First-principles data

The reaction MoCl5 → MoCl4* + Cl* at a full inhibitor layer of butanethiol (bound by BuSH + OH* → C4H9S* + H2O; 4.1 per nm²) on W native oxide, modeled as a-WO3 with 4.1 OH/nm² (1.46 nm² surface unit cell, gas-phase pressure of 10 Pa) was studied in transition-state theory on rev-vdW-DF2//r2SCAN+rVV10 (remark: not checked against measurements; from a constrained structure, not a true saddle; one patch of a glass that a learned potential made; with estimated vibrations), where its log10 of the rate constant of the reaction from the adsorbed state in s⁻¹ (400 °C) equals 12.9.
Within r2SCAN with HSE06 band edges, the point defect B_Hf in monoclinic hafnium oxide (space group P21/c) (remark: this method missed its lab check) is found to have a highest stable charge of 3 e and a lowest stable charge of -1 e.
Within rev-vdW-DF2, the surface reaction CH3CHCH2_ads → CH3CHCH_ads + H_ads on single-crystal Rh(211) is found to have a C-H distance in the transition state (breaking bond) of 1.66 Å, a magnitude of the transition state's imaginary frequency (rigid slab) of 760 cm-1, a net Bader charge on the adsorbate in the transition state of -0.13 e and a zero-point correction to the forward barrier of -0.13 eV.
Within r2SCAN+rVV10, Mo-substitutional Re in freestanding ML 2H-MoS2 (remark: the carrier is lower when delocalised; such values missed their lab check) is found to have a transition level above valence band (0/-1) of 2.11 eV, a transition level below conduction band (0/-1) of -0.34 eV and a transition level relative to the vacuum level (0/-1) of -4.05 eV.